crystal  space group  system  theory  remark  result
1T-TiSSe  -  2D sheet, thickness 1 layer  DFT-LDA  -  total DOS at the Fermi energy 0.340 states/eV per atom
SbGaSe2Te  R3m, rhombohedral  2D sheet, 2 monolayers  PBE+D3(BJ)  -  total DOS at the Fermi energy 0.164 states/eV per atom
NiSi  Pmmn, orthorhombic  (010) facet, 4.9 Å thick film  DFT (PBEsol)  -  total DOS at the Fermi energy 0.490 states/eV per atom
TiMo  Cmmm  (100) surface, 11.1 Å film  DFT (PBE)  doubtful  total DOS at the Fermi energy 1.324 states/eV per atom
TaSi2  I4/mmm, tetragonal  (001) facet, 8.2 Å thick film  DFT (PBE)  -  total DOS at the Fermi energy 0.392 states/eV per atom
MoTaSe4  Cm, monoclinic  2D sheet, 2 monolayers  PBE+D3(BJ)  -  total DOS at the Fermi energy 0.583 states/eV per atom
Ni2GeSi  P21/m  (001) surface, 11.5 Å film  r2SCAN meta-GGA  -  total DOS at the Fermi energy 0.389 states/eV per atom
NiSi2  Fm-3m, cubic  (111) facet, 15.6 Å thick film  DFT (PBEsol)  -  total DOS at the Fermi energy 0.339 states/eV per atom
Ni  Fm-3m  (001) surface, 10.6 Å film  WC  doubtful  total DOS at the Fermi energy 1.720 states/eV per atom
Ga2CoRu  P4/mmm, tetragonal  (110) facet, 6.2 Å thick film  DFT-LDA  -  total DOS at the Fermi energy 1.271 states/eV per atom
TaS2  R-3m, rhombohedral  2D sheet, 2 monolayers  optB88-vdW  -  total DOS at the Fermi energy 0.492 states/eV per atom
PbSiGe2  P3m1, trigonal  (11-20) facet, 6.3 Å thick film  r2SCAN meta-GGA  -  total DOS at the Fermi energy 0.419 states/eV per atom
NbScC2  R-3m, rhombohedral  -  DFT (PBE)  -  total DOS at the Fermi energy 0.157 states/eV per atom; ⟨vF⟩ 5.560 10⁵ m/s; VRH shear modulus G 163.9 GPa; E_Hill 395.7 GPa; C11 450.7 GPa; C12 112.4 GPa
PtNiGeSi  Pmc21  (010) surface, 6.0 Å film  DFT (PBE)  -  total DOS at the Fermi energy 0.529 states/eV per atom
TiSi2  Immm, orthorhombic  (010) facet, 8.5 Å thick film  RPBE  -  total DOS at the Fermi energy 0.344 states/eV per atom
Zr2CN  P4/mmm, tetragonal  (110) facet, 11.5 Å thick film  DFT (PBE)  -  total DOS at the Fermi energy 0.233 states/eV per atom